Simulation summary

LAK + Boltzmann transport with a constant relaxation time predicts that CsCl-type LuIr (cell and coordinates from the r²SCAN meta-GGA) (remark: the same calculation in r2SCAN missed its lab check on Hall coefficients for a constant mean free path; the mean Hall coefficient's sign depends on the scattering that is assumed) has a low-field Hall coefficient R$_{0}$ at T = 295 K of 8.67 ×10⁻¹⁰ m³/C.